DFT results

| Formula | Space group | Method | E_surf [J/m²] |
|---|---|---|---|
| tetragonal TiBe₄(103) surface | I4/mmm | DFT-r2SCAN | 2.45 |
| rhombohedral Hf₂Nb₂C₃(101̄4) surface | R3̄m | DFT-PBEsol | 2.65 |